Calculated properties

crystal; space group; system; method; result
Pt₃IrGe₂Si₂; Pm, #6; ε_biax = +3% in the (010) plane; PBEsol; "longest distance from Ir to its first shell of neighbours 3.084 Å; strain normal to the (010) plane -3.696 %"
GeSi3; R3m; -2.4% uniaxial strain along [0001]; GFN1-xTB (tight binding); calculated smallest direct gap 0.954 eV
Ba2ZrTiO6; Amm2; +3% biaxial strain in the (001) plane; PBEsol; "hole mass (harmonic mean over directions) 1.259 m_e; energy relative to the unstrained cell 22.18 meV/atom; mean in-plane stress, positive in tension 8.311 GPa"
orthorhombic NiGe; Pnma; +2% biaxial strain in the (001) plane; LDA; calculated band gap 0.00 eV
cubic gallium antimonide; -; uniaxially strained by -3% along [111]; rev-vdW-DF2; lowest optical phonon at the zone centre (negative if imaginary) 208.4 cm⁻¹
Sr₂Tl₂NP; Pmmm, #47; -; PBE; energy of formation -0.19 eV/atom
hexagonal pentatantalum trisilicide; P6₃/mcm, #193; ε_biax = +2% in the (0001) plane; r2SCAN+rVV10; density of states within about 0.4 eV of the Fermi level 0.612 states/eV per atom
MnZn; Pm3̄m, #221; -; PET-OMat-S (machine-learned potential); energy of formation 0.04 eV/atom